Simulation summary

At the r2SCAN level, CoGaV$_{3}$Se$_{8}$ [#160] shows an rms vibrational amplitude of selenium in the c direction at 298 K of 0.087 angstrom and an rms vibrational amplitude of selenium in a direction perpendicular to c at 298 K of 0.086 angstrom.